DFT-r2SCAN predicts that OsScB2 in Pnma, #62 has a shear modulus of 139 GPa and a Young's modulus E of 350 GPa. r2SCAN+rVV10 gives LiNiF3 in R-3 a calculated min. direct gap of 3.47 eV. DFT-r2SCAN gives Co2CsF7 in Pbam, #55 a mass density of 4.23 g/cm3, a formation energy ΔE_cp relative to the most competing phases of 19 meV atom⁻¹ and an E_coh per atom of 3.99 eV atom⁻¹. DFT-PBE gives ZrB6 in Pm-3m, #221 a cell volume per atom of 9.5 Å3/atom. DFT-PBE gives Cs2HfSe3 in C2/m a cell volume per atom of 43.3 Å3/atom. r2SCAN+rVV10 predicts that TlCaAgTe2 in I-4m2 has a cell volume per atom of 32.5 Å3/atom. DFT-r2SCAN gives thallium(I) orthovanadate in Imm2, #44 a cell volume per atom of 19.7 Å3/atom. r2SCAN+rVV10 predicts that Eu3HSCl5 in Cm, #8 has a mass density of 4.39 g/cm3 and an E_coh per atom of 4.25 eV atom⁻¹.